Simulation summary

## amorphous In-Ga-Zn-O (In:Ga:Zn = 1:2:1), Zn atom (bonded to 5 O at 1.93 to 2.18 Å), defect-free, quenched sample 8
LAK on r²SCAN geometries results
remark: such values missed their lab check; a learned potential made the glass
⁶⁷Zn NMR quadrupolar coupling parameter C_Q: -17.6 MHz

## amorphous In-Ga-Zn-O (In:Ga:Zn = 3:1:1), Zn atom (neighbours O at 1.85, 1.86, 2.06 and 2.41 Å; nearest metal In at 2.87 Å; 2.63 Å from the defect) at an O vacancy (charge +2; the missing O was bonded to 2 In and 2 Zn; nearest metals Zn at 2.2 Å, In at 2.5 Å, Zn at 2.6 Å, In at 2.7 Å and Zn at 3.6 Å)
DFT (r2SCAN) results
remark: such values missed their lab check; a learned potential made the glass; the sign means little, as η is near 1
⁶⁷Zn NMR quadrupolar coupling parameter C_Q: -45.3 MHz
η (EFG): 0.97

## amorphous InZnO_x (In/Zn = 1/1), Zn atom (bonded to 4 O; 2.35 Å from the defect) at interstitial H (charge +1; as a hydroxyl; nearest metals Zn at 2.3 Å, Zn at 2.3 Å, Zn at 2.6 Å, Zn at 2.9 Å and In at 3.0 Å)
HSE06 on r²SCAN geometries results
remark: such values missed their lab check; a learned potential made the glass
⁶⁷Zn NMR quadrupolar coupling parameter C_Q: 19.1 MHz

## amorphous In-Ga-Zn-O (In:Ga:Zn = 4:1:1), Zn atom (neighbours O at 1.95, 1.96, 1.97 and 2.00 Å; nearest metal In at 3.02 Å; 2.5 Å from the defect) at interstitial H (charge +1; as a hydroxyl; nearest metals Zn at 2.5 Å, In at 2.6 Å, In at 2.6 Å, In at 3.3 Å and Zn at 3.4 Å)
LAK on r²SCAN geometries results
remark: such values missed their lab check; a learned potential made the glass
⁶⁷Zn NMR quadrupolar coupling parameter C_Q: 15.0 MHz
η (EFG): 0.65

## amorphous In-Ga-Zn-O (In:Ga:Zn = 2:1:1), Zn atom (bonded to 5 O; 2.85 Å from the defect) at interstitial H (charge -1; as H on metal; nearest metals In at 1.8 Å, In at 2.7 Å, Zn at 2.8 Å, Zn at 2.9 Å and Zn at 3.5 Å)
HSE06 on r²SCAN geometries results
remark: such values missed their lab check; a learned potential made the glass; usually not the lowest form at this charge
⁶⁷Zn NMR quadrupolar coupling parameter C_Q: -24.1 MHz

## amorphous Ga-Zn oxide (Ga:Zn = 2:1), Zn atom (bonded to 5 O; to 4 O without the defect; 2.81 Å from the defect) at interstitial H (charge -1; as H on metal; nearest metals Ga at 1.6 Å, Ga at 2.7 Å, Zn at 2.8 Å, Zn at 3.0 Å and Ga at 3.0 Å)
HSE06 on r²SCAN geometries results
remark: such values missed their lab check; a learned potential made the glass; usually not the lowest form at this charge; includes a lasting rearrangement of the glass
⁶⁷Zn NMR quadrupolar coupling parameter C_Q: 27.3 MHz

## amorphous GaZnO_x (Ga/Zn = 1/5), Zn atom (bonded to 4 O; 2.93 Å from the defect) at interstitial H (charge -1; as a hydroxyl; nearest metals Zn at 2.5 Å, Zn at 2.5 Å, Zn at 2.8 Å, Zn at 2.9 Å and Ga at 3.0 Å)
LAK on r²SCAN geometries results
remark: such values missed their lab check; a learned potential made the glass; metals trap two of the electrons, and in HSE06 such forms are almost never as stable as charge +1; includes a lasting rearrangement of the glass
⁶⁷Zn NMR quadrupolar coupling parameter C_Q: 12.5 MHz

## amorphous In-Ga-Zn-O (In:Ga:Zn = 2:1:3), Zn atom (bonded to 4 O at 1.94 to 2.04 Å), defect-free, quenched sample 5
r²SCAN with semicore states results
remark: such values missed their lab check; a learned potential made the glass
⁶⁷Zn NMR quadrupolar coupling parameter C_Q: 20.5 MHz

## amorphous In-Ga-Zn-O (In:Ga:Zn = 3:2:1), Zn atom (bonded to 4 O; 3.44 Å from the defect) at interstitial H (charge +1; as a hydroxyl; nearest metals In at 2.4 Å, In at 2.6 Å, Ga at 3.0 Å, In at 3.1 Å and In at 3.3 Å)
HSE06 on r²SCAN geometries results
remark: such values missed their lab check; a learned potential made the glass
⁶⁷Zn NMR quadrupolar coupling parameter C_Q: -18.8 MHz

## amorphous Ga-Zn oxide (Ga:Zn = 1:1), Zn atom (bonded to 4 O; 3.42 Å from the defect) at an O vacancy (charge 0; the missing O was bonded to 2 Ga and 2 Zn; nearest metals Ga at 1.2 Å, Ga at 1.6 Å, Zn at 2.4 Å, Zn at 2.4 Å and Zn at 3.4 Å)
HSE06 on r²SCAN geometries results
remark: such values missed their lab check; a learned potential made the glass
⁶⁷Zn NMR quadrupolar coupling parameter C_Q: 21.3 MHz

## amorphous InGaZnO4, Zn atom (with a share of the trapped electrons; neighbours O at 2.00, 2.11 and 2.12 Å; nearest metal Zn at 2.53 Å; 1.54 Å from the defect) at an O vacancy with one H 3.5 Å away (charge -1; as H on metal; the missing O was bonded to 3 In and 1 Zn; the metals nearest to the vacant site are Zn at 1.5 Å, Zn at 1.7 Å, Zn at 1.8 Å, Zn at 2.4 Å and Zn at 3.2 Å)
HSE06 on r²SCAN geometries results
remark: such values missed their lab check; a learned potential made the glass; metals trap two of the electrons, and in HSE06 such forms are almost never as stable as charge +1; includes a lasting rearrangement of the glass
⁶⁷Zn NMR quadrupolar coupling parameter C_Q: -14.8 MHz
η (EFG): 0.51

## amorphous InZnO_x (In/Zn = 1/3), Zn atom (bonded to 4 O at 1.91 to 1.99 Å), defect-free, quenched sample 6
LAK on r²SCAN geometries results
remark: such values missed their lab check; a learned potential made the glass
⁶⁷Zn NMR quadrupolar coupling parameter C_Q: 22.7 MHz

## amorphous GaZnO_x (Ga/Zn = 1/2), Zn atom (bonded to 4 O; 3.65 Å from the defect) at an O vacancy (charge +2; the missing O was bonded to 1 Ga and 2 Zn; nearest metals Ga at 1.9 Å, Zn at 2.6 Å, Zn at 3.0 Å, Ga at 3.0 Å and Zn at 3.6 Å)
DFT (r2SCAN) results
remark: such values missed their lab check; a learned potential made the glass
⁶⁷Zn NMR quadrupolar coupling parameter C_Q: -17.6 MHz
η (EFG): 0.36

## amorphous In-Ga-Zn-O (In:Ga:Zn = 1:1:4), Zn atom (bonded to 4 O; 3.15 Å from the defect) at an O vacancy holding one H (charge -1; as H on metal; the missing O was bonded to 2 Ga and 2 Zn; nearest metals Zn at 1.3 Å, Ga at 1.9 Å, Ga at 2.4 Å, Zn at 2.5 Å and Zn at 2.9 Å)
HSE06 on r²SCAN geometries results
remark: such values missed their lab check; a learned potential made the glass; metals trap two of the electrons, and in HSE06 such forms are almost never as stable as charge +1
⁶⁷Zn NMR quadrupolar coupling parameter C_Q: 12.0 MHz

## amorphous In-Ga-Zn-O (In:Ga:Zn = 5:1:6), Zn atom (bonded to 5 O; 3.65 Å from the defect) at interstitial H (charge -1; as H on metal; nearest metals Zn at 1.7 Å, Zn at 1.8 Å, Zn at 2.9 Å, Zn at 2.9 Å and In at 3.1 Å)
DFT (r2SCAN) results
remark: such values missed their lab check; a learned potential made the glass; usually not the lowest form at this charge; the sign means little, as η is near 1
⁶⁷Zn NMR quadrupolar coupling parameter C_Q: 22.2 MHz
η (EFG): 0.94

## amorphous In-Ga-Zn-O (In:Ga:Zn = 1:3:6), Zn atom (with a share of the trapped electrons; neighbours O at 2.00, 2.02 and 2.05 Å; nearest metal Zn at 2.53 Å; 1.69 Å from the defect) at an O vacancy (charge 0; the missing O was bonded to 1 Ga and 3 Zn; nearest metals Zn at 1.7 Å, Zn at 1.7 Å, Zn at 1.9 Å, Ga at 2.1 Å and Ga at 3.3 Å)
HSE06 on r²SCAN geometries results
remark: such values missed their lab check; a learned potential made the glass
⁶⁷Zn NMR quadrupolar coupling parameter C_Q: -13.7 MHz
η (EFG): 0.66

## amorphous InZnO_x (In/Zn = 2/1), Zn atom (bonded to 4 O at 1.93 to 1.99 Å), defect-free, quenched sample 8
r²SCAN with semicore states results
remark: such values missed their lab check; a learned potential made the glass
⁶⁷Zn NMR quadrupolar coupling parameter C_Q: -16.2 MHz

## amorphous In-Zn oxide (In:Zn = 1:5), Zn atom (bonded to 4 O; 3.56 Å from the defect) at an O vacancy (charge 0; the missing O was bonded to 2 In and 2 Zn; nearest metals Zn at 1.7 Å, In at 1.9 Å, In at 2.3 Å, Zn at 2.3 Å and Zn at 2.9 Å)
LAK on r²SCAN geometries results
remark: such values missed their lab check; a learned potential made the glass; it may ionize in a larger cell
⁶⁷Zn NMR quadrupolar coupling parameter C_Q: 19.0 MHz

## amorphous In-Ga-Zn oxide (In:Ga:Zn = 1:4:1), Zn atom (bonded to 4 O; 3.58 Å from the defect) at an O vacancy holding one H (charge +1; as H on metal; the missing O was bonded to 1 In, 1 Ga and 1 Zn; nearest metals Ga at 1.9 Å, In at 2.1 Å, Zn at 2.2 Å, Ga at 3.5 Å and Zn at 3.6 Å)
HSE06 on r²SCAN geometries results
remark: such values missed their lab check; a learned potential made the glass; the sign means little, as η is near 1
⁶⁷Zn NMR quadrupolar coupling parameter C_Q: -22.6 MHz

## amorphous InZnO_x (In/Zn = 1/2), Zn atom (bonded to 3 O and 1 H; to 4 O without the defect; 1.76 Å from the defect) at an O vacancy with two H 4.3 Å away (charge 0; as two H on metals; the missing O was bonded to 4 In; the metals nearest to the vacant site are In at 2.2 Å, In at 2.7 Å, In at 2.7 Å, In at 2.9 Å and Zn at 3.0 Å)
HSE06 on r²SCAN geometries results
remark: such values missed their lab check; a learned potential made the glass; includes a lasting rearrangement of the glass
⁶⁷Zn NMR quadrupolar coupling parameter C_Q: -24.5 MHz

## amorphous In-Ga-Zn oxide (In:Ga:Zn = 2:3:1), Zn atom (bonded to 4 O; to 5 O without the defect; 3.64 Å from the defect) at interstitial H (charge -1; as a hydroxyl; nearest metals In at 2.6 Å, Ga at 2.6 Å, In at 2.7 Å, Ga at 2.8 Å and In at 2.8 Å)
HSE06 on r²SCAN geometries results
remark: such values missed their lab check; a learned potential made the glass; metals trap two of the electrons, and in HSE06 such forms are almost never as stable as charge +1; includes a lasting rearrangement of the glass
⁶⁷Zn NMR quadrupolar coupling parameter C_Q: -26.7 MHz

## amorphous In-Ga-Zn oxide (In:Ga:Zn = 1:1:2), Zn atom (neighbours O at 1.92, 1.95, 2.02 and 2.17 Å; nearest metal Ga at 2.75 Å; 2.46 Å from the defect) at interstitial H (charge +1; as a hydroxyl; nearest metals Zn at 2.5 Å, Zn at 2.5 Å, In at 2.7 Å, In at 2.7 Å and In at 2.7 Å)
HSE06 on r²SCAN geometries results
remark: such values missed their lab check; a learned potential made the glass; includes a lasting rearrangement of the glass
⁶⁷Zn NMR quadrupolar coupling parameter C_Q: 34.7 MHz
η (EFG): 0.54

## amorphous In-Ga-Zn-O (In:Ga:Zn = 2:1:2), Zn atom (bonded to 4 O; 3.48 Å from the defect) at an O vacancy (charge +2; the missing O was bonded to 3 In; nearest metals In at 2.3 Å, In at 2.4 Å, In at 2.5 Å, Zn at 3.2 Å and In at 3.4 Å)
HSE06 on r²SCAN geometries results
remark: such values missed their lab check; a learned potential made the glass; includes a lasting rearrangement of the glass
⁶⁷Zn NMR quadrupolar coupling parameter C_Q: -19.6 MHz